Computed values

When a C dangling bond (backed by three Si) near the interface of SiO2 on the polar faces of 4H-SiC (0.8 Å into the 4H-SiC from interface 2, the C face, (000-1), of 4H-SiC against SiO2, total charge 0, reaction: C-H + HCl → C-Cl + H2) is calculated with RPBE (remark: one path at one site in one model; an end point may not be fully relaxed; the products have a lower arrangement; not checked against measurements), the energy of the final state relative to the neutral passivated site alone and HCl in the gas is 5.72 eV.